Simulation summary

| Crystal | Symmetry | Functional | Result |
|---|---|---|---|
| CaLi2NpSe4 | No. 10 | r2SCAN meta-GGA | Np-projected spin moment magnitude from a calculation with spin-orbit coupling 2.89 μ_B |
| Li2Pd2Cd2InSn | P-4m2 | r2SCAN meta-GGA | density of states at the Fermi energy 0.26 per eV per atom |
| Fe2Ni9V | No. 123 | r2SCAN meta-GGA | shortest Fe–Ni bond length 2.47 angstrom; minimum Ni–Ni interatomic distance 2.48 angstrom; shortest V–Ni bond length 2.48 angstrom |
| Li2AgPtF8 | Cmmm | r2SCAN shifted to the HSE06 gap | refractive index extrapolated to infinite wavelength 1.75; electronic contribution to the dielectric constant 3.07; refractive index at 589 nm 1.87; long-wavelength birefringence 0.312; optical birefringence at 589 nm 0.508; V-number 4.4 |